{"compound": "TaIr3Sn5", "space_group": "P3m1", "method": "r²SCAN", "volumetric mass density [g/cm³]": 11.90, "energy relative to competing phases [meV per atom]": 29, "cohesive energy [eV atom⁻¹]": 5.45, "density of states at the Fermi energy [per eV per atom]": 0.38}
{"compound": "Ti6N2H", "space_group": "P-31m", "method": "r²SCAN", "volumetric mass density [g/cm³]": 4.76, "cohesive energy [eV atom⁻¹]": 5.48, "density of states at the Fermi energy [per eV per atom]": 0.727}
{"compound": "Ti2Co2Ga10H", "space_group": "I4mm", "system": "nonmagnetic calculation", "method": "r²SCAN", "volumetric mass density [g/cm³]": 7.14, "cohesive energy [eV atom⁻¹]": 3.53, "density of states at the Fermi energy [per eV per atom]": 0.325}
{"compound": "NaZnGaF6", "space_group": "Pc", "method": "r²SCAN", "volumetric mass density [g/cm³]": 4.15, "energy relative to competing phases [meV per atom]": 21, "cohesive energy [eV atom⁻¹]": 4.02}
{"compound": "LiPb2F5", "space_group": "Cmc21", "method": "r²SCAN+rVV10", "volumetric mass density [g/cm³]": 7.25, "energy relative to competing phases [meV per atom]": 41, "cohesive energy [eV atom⁻¹]": 4.24}
{"compound": "K2NaInO3", "space_group": "Cmme", "method": "r²SCAN", "volumetric mass density [g/cm³]": 3.42, "energy relative to competing phases [meV per atom]": 38, "cohesive energy [eV atom⁻¹]": 3.53}
{"compound": "Sr2Ir2I", "space_group": "P-6m2", "method": "GGA-PBEsol", "volumetric mass density [g/cm³]": 7.98, "density of states at the Fermi energy [per eV per atom]": 0.84}
{"compound": "barium metatantalate (BaTa2O6)", "space_group": "P-31m", "lab value": "BaTa2O6 (hexagonal, P6/mmm): density 7.65 g/cm³ (experimental density)", "method": "r²SCAN", "volumetric mass density [g/cm³]": 7.01, "energy relative to competing phases [meV per atom]": 16, "cohesive energy [eV atom⁻¹]": 7.12}
{"compound": "Hg5In5As6Se4", "space_group": "C2", "method": "GGA-PBE", "volumetric mass density [g/cm³]": 6.47, "energy relative to competing phases [meV per atom]": 55, "cohesive energy [eV atom⁻¹]": 2.22, "density of states at the Fermi energy [per eV per atom]": 0.25}
{"compound": "indium oxide chloride (InOCl)", "space_group": "Pmmn", "lab value": "density 4.64 g/cm³", "method": "r²SCAN", "volumetric mass density [g/cm³]": 4.53, "energy relative to competing phases [meV per atom]": -11, "cohesive energy [eV atom⁻¹]": 3.84}
{"compound": "NiPd3Te4", "space_group": "I-42m", "method": "r²SCAN+rVV10", "volumetric mass density [g/cm³]": 8.34, "cohesive energy [eV atom⁻¹]": 3.73, "density of states at the Fermi energy [per eV per atom]": 0.612}
{"compound": "cubic strontium titanium oxide", "lab value": "density 5.1 g/cm³ (cubic, 298 K)", "method": "rev-vdW-DF2", "volumetric mass density [g/cm³]": 5.09}
{"compound": "Nb8AsSe", "space_group": "P21/m", "method": "r²SCAN", "volumetric mass density [g/cm³]": 8.18, "energy relative to competing phases [meV per atom]": 36, "cohesive energy [eV atom⁻¹]": 6.04, "density of states at the Fermi energy [per eV per atom]": 0.67}
{"compound": "rocksalt thorium(IV) carbide", "space_group": "Fm-3m", "lab value": "density 10.67 g/cm³ (cubic, theoretical)", "method": "GGA-PBEsol", "volumetric mass density [g/cm³]": 10.92, "density of states at the Fermi energy [per eV per atom]": 0.55}
{"compound": "Ti4CH3", "space_group": "R-3m", "method": "r²SCAN+rVV10", "volumetric mass density [g/cm³]": 4.53, "energy relative to competing phases [meV per atom]": 68, "cohesive energy [eV atom⁻¹]": 4.88, "density of states at the Fermi energy [per eV per atom]": 0.49}
{"compound": "Sc3Mn3SiAs2", "space_group": "P-62m", "method": "r²SCAN", "volumetric mass density [g/cm³]": 5.36, "energy relative to competing phases [meV per atom]": 15, "cohesive energy [eV atom⁻¹]": 4.49, "density of states at the Fermi energy [per eV per atom]": 0.44}